Simulation summary

When Os diffusing by the vacancy mechanism in scandium trialuminide [No. 221] (substitutional on the Al site, paired with V_Al) is calculated with r2SCAN, the Bader charge of Os (at the transition state) is -3.45 e, the magnetic moment of Os (at the transition state) is 0 μB, the relaxation volume (at the transition state) is -0.6 Å³, the shortest Os-Al distance (at the transition state) is 2.45 Å and the shortest Os-Sc distance (at the transition state) is 2.86 Å.
When Os migration by the interstitial mechanism in Nb4N3 [I4/mmm] is calculated with r2SCAN, the Bader charge of Os (at the transition state) is -1.39 e, the magnetic moment of Os (at the transition state) is 0 μB, the relaxation volume (at the transition state) is 23.8 Å³, the shortest Os-Nb distance (at the transition state) is 2.34 Å and the shortest Os-N distance (at the transition state) is 3.01 Å.